- PbGe2Br6 (R-3m, No. 166), neutral point defect Li_i, 36-atom cell: HSE06 computed electronic gap between occupied and empty levels 0.000 eV
- SnGe5Si2 (Amm2, No. 38), neutral point defect V_Ge (site 3 of 4), 32-atom cell: r2SCAN computed electronic gap between occupied and empty levels 0.000 eV
- ZnCd7SeTe7 (R3m, No. 160), neutral point defect V_Cd (site 3 of 7), 48-atom cell: PBEsol computed electronic gap between occupied and empty levels 0.000 eV
- BaH2I2O7 (C2/c, No. 15), point defect As_O (site 4 of 4), 1 in 14: GW (G0W0 from r²SCAN) computed electronic gap between occupied and empty levels 2.010 eV
- Ba3SiO (Imma), neutral Ba vacancy (site 1 of 2), 30-atom cell: r²SCAN+rVV10 (remark: doubtful: the moment doesn't fit the electron count, so bands are partly filled on this k-mesh) computed electronic gap between occupied and empty levels 0.000 eV
- Sn2SrCs2Se4 (C2/m, No. 12), neutral point defect Sn_Se (7-fold site), 27-atom cell: PBEsol computed electronic gap between occupied and empty levels 0.118 eV
- BiCd2YO6 (R3, No. 146): DD-r²SCANH computed electronic gap between occupied and empty levels 3.300 eV
- Sn2ZnCa4 (R-3m, No. 166), neutral point defect V_Ca (5-fold site), 28-atom cell: AM05 computed electronic gap between occupied and empty levels 0.000 eV
- monazite-type VLaO4, point defect Ti_La, 1 in 4: HSE06 computed electronic gap between occupied and empty levels 2.364 eV, cell spin magnetic moment 1 μ_B, maximum local spin moment 0.750 μ_B
- Sn2Pb5Se7 (C2/m, No. 12), point defect P_Se (site 4 of 4), 1 in 14: HSE06 computed electronic gap between occupied and empty levels 0.000 eV
- Cu3CsO2 (P-3m1, No. 164), point defect Ni_Cu, 1 in 18: r2SCAN computed electronic gap between occupied and empty levels 0.544 eV
- Mg2TeCl2 (R-3m), Bi substituting for Te, 1 in 7: sX-LDA computed electronic gap between occupied and empty levels 0.000 eV